Calculated properties

| crystal | case | functional | remark | minimum principal static relative permittivity | middle eigenvalue of ε$_{static}$ | largest eigenvalue of the static dielectric tensor |
|---|---|---|---|---|---|---|
| oxygen-deficient Y-doped rutile TiO$_2$ (2 Ti-site Y and 1 O vacancy in 16 f.u.) | lowest-energy ordering found, stress-free lattice, symmetry P1, ideal rutile axes chosen so that a ≤ b, single domain, mechanically clamped response at 0 K | DFT (PBEsol) | the same calculation in r2SCAN+rVV10 missed its lab check; the rutile cell is partly reconstructed; the rutile cell can't hold a distortion that may lower it; the cell is polar, so this may be a frozen ferroelectric's response; undoped rutile TiO2 comes out much too soft | 34.5 | 80.8 | 143 |